Calculated properties

Task: estimate the r2SCAN result for Ti2SnBaO6 (Pmm2, #25) (remark: doubtful: it includes the strain energy of another functional's geometry).
Answer: enthalpy of formation -3.0 eV/atom

Task: estimate the PBEsol result for Cu5In3O4 (C2, #5) (remark: doubtful: it includes the strain energy of another functional's geometry).
Answer: enthalpy of formation -0.4 eV/atom

Task: estimate the PET-OMat-S (machine-learned potential) result for Nb2B (P-3m1, #164).
Answer: enthalpy of formation -0.3 eV/atom

Q: What does PBE give for Sn2NTe (Pmm2, #25)?
A: The enthalpy of formation is 0.4 eV/atom.

Task: estimate the PET-OMAD-S (machine-learned potential) result for AlPt5P (P4/mmm, #123).
Answer: enthalpy of formation -0.6 eV/atom

Q: What does SevenNet-l3i5 (machine-learned potential) give for SnCs2GeI6 (P4/m, #83)?
A: The enthalpy of formation is -1.0 eV/atom.

Q: What does PBE give for Nb6CrAs4 (C2/m)?
A: The enthalpy of formation is -0.4 eV/atom.

Task: estimate the PET-OMat-S (machine-learned potential) result for MnFe3 (C2/m).
Answer: enthalpy of formation 0.1 eV/atom

Q: What does revPBE give for Mo2Nb (P-3m1, #164)?
A: The enthalpy of formation is 0.3 eV/atom.

Task: estimate the PBEsol result for GaRu3 (I4/mmm, #139).
Answer: enthalpy of formation 0.0 eV/atom

Q: What does PBEsol give for ordered In0.8Al0.2P (R3m, #160)?
A: The enthalpy of formation is -0.3 eV/atom.

Task: estimate the PW91 result for SrSnZr2O6 (P4/mmm) (remark: doubtful: it includes the strain energy of another functional's geometry).
Answer: enthalpy of formation -2.9 eV/atom